Computed values

* Ti2C (space group Fd-3m, #227): r²SCAN interband ε2 (3 eV) 8.8, interband ε2 (5 eV) 8.9
* Ga4PdIr3Y2 (space group P-4m2, #115): r²SCAN interband ε2 (0.5 eV) 86, interband ε2 (0.75 eV) 48, interband ε2 (1 eV) 38, interband ε2 (1.25 eV) 24, interband ε2 (1.5 eV) 20, interband ε2 (2 eV) 17
* Ca4AgInN2 (space group Amm2): r²SCAN interband ε2 (0.5 eV) 33, interband ε2 (0.75 eV) 23, interband ε2 (1 eV) 16, interband ε2 (1.25 eV) 8.1, interband ε2 (1.5 eV) 9.6, interband ε2 (2 eV) 9.1
* La2GeS5 (space group Pbam): r²SCAN interband ε2 (3 eV) 5.0, interband ε2 (5 eV) 10